- single C adatom on the Ru(10-10) surface: PBEsol shortest distance to an Ru atom at the transition state of the lowest-barrier hop 1.86 angstrom, perpendicular height at the transition state for the most favourable hop, referenced to the clean surface's highest atom 0.92 angstrom, q_Bader(TS), lowest-barrier hop -0.55 e, adatom local spin magnetic moment, magnitude, by Hirshfeld analysis at the saddle of the minimum-barrier hop 0.00 Bohr magnetons